Crystal, Symmetry, Functional, Remark, Result
WSnS4, P-6m2, HSE06 hybrid DFT, "doubtful: the step to a band edge, which was taken from another method's bands, may not hold here", calculated smallest direct gap 1.717 eV
Si2SeCTe5, P3m1, rVV10, -, density 5.534 g/cm³; mean distance to the nearest neighbour 2.756 Å; lattice constant a 4.004 Å; lattice constant c 16.96 Å